Computed values

r2SCAN meta-GGA gives an O atom (bonded to 2 In, 1 Ga and 1 Zn; 2.87 Å from the defect) at an O vacancy holding two H (charge +2; as one H on metal and a hydroxyl; the missing O was bonded to 2 In and 1 Ga; nearest metals Ga at 1.9 Å, In at 2.0 Å, In at 2.3 Å, Ga at 3.3 Å and Zn at 3.6 Å) in amorphous InGaZnO4 (cooled at 3 K/ps) (remark: such values missed their lab check; a learned potential made the glass) a ¹⁷O NMR quadrupolar coupling parameter C_Q of 2.55 MHz and a quadrupolar asymmetry parameter ηQ of 0.81.